crystal & space group & system & theory & result \\
\hline
trigonal Mo$_4$TaCN$_4$ & No. 156 & O$_\text{C}$ defect, 1 in 4 & SOGGA & density of states within about 0.4 eV of the Fermi level 0.443 states/eV per atom \\
monoclinic sodium nickelate & - & (100) surface, 7.5 Å film & r2SCAN & surface energy 1.3 J/m2 \\
cubic Mo-Cr compound MoCr & No. 221 & (110) surface, 12.7 Å film & HSE12s & density of states within about 0.2 eV of the Fermi level 0.496 states/eV per atom \\
Cs2S & Pnma & neutral Cs vacancy (4-fold site), 48-atom cell, Cs-rich & PET-OMAD-S (machine-learned potential) & formation energy 1.5 eV \\